Computed values

Formula  Symmetry  Case  Method  Remark  Result
CaPdF6  Fm-3m  -  r2SCAN  doubtful  hole mass (harmonic mean over directions) 4.598 m_e
intermetallic Cd3Au3Ag2  #12  -  r2SCAN  -  density 12.92 g/cm³; lattice constant a 7.744 Å; lattice constant b 8.736 Å; lattice constant c 5.808 Å; β of the conventional cell 131.5 °; mean distance from Au to its 12 nearest neighbours 2.970 Å
Rb2SiH6  #225  lattice fixed to that of Cs2SiH6  PET-OMAD-S (machine-learned potential)  -  lowest optical phonon at the zone centre (negative if imaginary) 66.35 cm⁻¹
LaCd2  Fd-3m  -  r2SCAN  -  density of states within about 0.2 eV of the Fermi level 0.591 states/eV per atom; Drude plasma energy (mean over directions) 3.841 eV; resistivity times mean free path, ρλ (mean over directions) 18.08 10⁻¹⁶ Ω m²
ScNbO4 (scandium niobium oxide)  #12  -  PET-OMat-S+D3(BJ) (machine-learned potential)  -  volume 14 Å³ per atom
InGaAl3Sb5 (indium gallium aluminum antimonide)  #44  -  PBEsol  -  mean electron mass 0.05 electron masses
BaMgTe2 (barium magnesium telluride)  #166  -  PET-MAD-S 1.6 (machine-learned potential)  without LO-TO splitting  top optical phonon 207 cm⁻¹
intermetallic Ta3Mo4  #166  -  PET-OMAD-S (machine-learned potential)  -  bulk modulus 227 GPa